First-principles data

We ran HSE06+D3(BJ) on Se substituting for Te (site 1 of 4) in Zr2TaNbTe8 [P-3m1] (1 in 24) and found that its electronic DOS in a window of about ±0.4 eV centered on the Fermi energy is 0.394 states/eV per atom.
When hP12-tungsten diboride is calculated with optB86b-vdW, the electronic DOS in a window of about ±0.4 eV centered on the Fermi energy is 0.278 states/eV per atom.
We ran r2SCAN on Hg substituting for Ga in D03 Fe3Ga [Fm-3m] (1 in 8) and found that its electronic DOS in a window of about ±0.4 eV centered on the Fermi energy is 0.747 states/eV per atom, its spin polarisation near the Fermi level is -55.96 %, its total magnetic moment per cell is 62.3 μ_B and its max. atomic spin moment m<sub>s</sub> is 2.770 μ_B.
We ran vdW-DF3-opt1 on Rh1 Sn2 [#140] and found that its electronic DOS in a window of about ±0.4 eV centered on the Fermi energy is 0.387 states/eV per atom.
When Cd substituting for In in SrInB2O6 [R-3] (1 in 4) is calculated with optPBE-vdW, the electronic DOS in a window of about ±0.4 eV centered on the Fermi energy is 0.464 states/eV per atom.
We ran LDA on Ag1 Hg1 La4 Mg1 Sn1 [#47] and found that its electronic DOS in a window of about ±0.4 eV centered on the Fermi energy is 1.044 states/eV per atom.
When hafnium incorporated on the niobium sublattice (HfNb) in C4 Nb1 Ta4 Ti3 [#156] (1/4 substitution) is calculated with PBEsol, the electronic DOS in a window of about ±0.4 eV centered on the Fermi energy is 0.694 states/eV per atom.
We ran HSE06 on indium incorporated on the zinc sublattice (InZn) (6-fold site) in Sc1 Zn2 [#194] (1/24 substitution) and found that its electronic DOS in a window of about ±0.4 eV centered on the Fermi energy is 0.584 states/eV per atom.
We ran LDA on Co3 Fe1 Si4 [#146] and found that its electronic DOS in a window of about ±0.4 eV centered on the Fermi energy is 0.695 states/eV per atom and its max. atomic spin moment m<sub>s</sub> is 0.010 μ_B.
When Al3 Sc5 [#12] is calculated with r2SCAN, the electronic DOS in a window of about ±0.4 eV centered on the Fermi energy is 0.939 states/eV per atom.
We ran LDA on selenium incorporated on the phosphorus sublattice (SeP) in PdP<sub>3</sub> (palladium triphosphide) [#204] (1/24 substitution) and found that its electronic DOS in a window of about ±0.4 eV centered on the Fermi energy is 0.392 states/eV per atom.
When lead incorporated on the indium sublattice (PbIn) (site 3 of 5) in Ca3 In12 Sn1 [#123] (1/24 substitution) is calculated with HSE06, the electronic DOS in a window of about ±0.4 eV centered on the Fermi energy is 0.429 states/eV per atom.
We ran HSE06 on silver incorporated on the lithium sublattice (AgLi) in Ir1 Li1 Sn4 [#69] (1/4 substitution) and found that its electronic DOS in a window of about ±0.4 eV centered on the Fermi energy is 0.189 states/eV per atom.
When tungsten incorporated on the niobium sublattice (WNb) in ordered Ta<sub>0.5</sub>Nb<sub>0.5</sub>Mo<sub>3</sub> [#123] (1/4 substitution) is calculated with mBEEF, the electronic DOS in a window of about ±0.4 eV centered on the Fermi energy is 0.493 states/eV per atom.
When N substituting for O (site 1 of 3) in RuO2 [C2/m] (1 in 24) is calculated with HSE06, the electronic DOS in a window of about ±0.4 eV centered on the Fermi energy is 0.243 states/eV per atom.
We ran r2SCAN on As substituting for Ta in L12 TaCo3 [Pm-3m] (1 in 8) and found that its electronic DOS in a window of about ±0.4 eV centered on the Fermi energy is 0.825 states/eV per atom.
We ran PBEsol on neutral gold on the germanium site (AuGe) (next to 4 Au and 4 Zr) in Au1 Ge2 Zr1 [#12] (calculated in a cell of 32 atoms) and found that its electronic DOS in a window of about ±0.4 eV centered on the Fermi energy is 0.428 states/eV per atom.
We ran LDA on Hf1 P1 Rh1 [#157] and found that its electronic DOS in a window of about ±0.4 eV centered on the Fermi energy is 0.479 states/eV per atom.
We ran PBEsol on Fe1 Ge2 La1 Ru1 [#119] and found that its electronic DOS in a window of about ±0.4 eV centered on the Fermi energy is 0.812 states/eV per atom.
We ran r2SCAN on zinc incorporated on the gallium sublattice (ZnGa) (8-fold site) in Au8 Ga3 Sn2 [#12] (1/6 substitution) and found that its electronic DOS in a window of about ±0.4 eV centered on the Fermi energy is 0.301 states/eV per atom.
When arsenic incorporated on the selenium sublattice (AsSe) (site 2 of 3) in Nb2 Pd1 Se6 [#12] (1/30 substitution) is calculated with rev-vdW-DF2, the electronic DOS in a window of about ±0.4 eV centered on the Fermi energy is 0.272 states/eV per atom.
When a neutral S interstitial in In6Se3S2 [C2/m] (33-atom cell) is calculated with r2SCAN, the electronic DOS in a window of about ±0.4 eV centered on the Fermi energy is 0.252 states/eV per atom.
When Co3 Sn7 [#229] is calculated with TPSS, the electronic DOS in a window of about ±0.4 eV centered on the Fermi energy is 0.468 states/eV per atom.
We ran optB86b-vdW on Pd1 Ta1 [#129] and found that its electronic DOS in a window of about ±0.4 eV centered on the Fermi energy is 0.628 states/eV per atom.